Calculated properties

Within PBE, Sr2Ca3Mg4In (R-3m) is found to have a formation energy of -0.15 eV per atom.
Ba2SrInO (P4/mmm) was studied in PBEsol, where its formation energy equals -1.30 eV per atom.
Within r2SCAN+rVV10, Cd(OH)Cl·2H2O (P1) is found to have a formation energy of -1.14 eV per atom.
Within HSE06, Th2ZrO6 (Fmm2) is found to have a formation energy of -3.79 eV per atom.
Within r2SCAN, Tc2MnB3 (Cmcm) is found to have a formation energy of -0.41 eV per atom.
NaScCl3 (Fddd) was studied in r2SCAN, where its formation energy equals -2.09 eV per atom.
rubidium strontium fluoride (RbSrF3) (P21/m) was studied in r2SCAN, where its formation energy equals -3.61 eV per atom.
lanthanum nickel borocarbide (LaNi2B2C) (I4/mmm) was studied in r2SCAN, where its formation energy equals -0.47 eV per atom.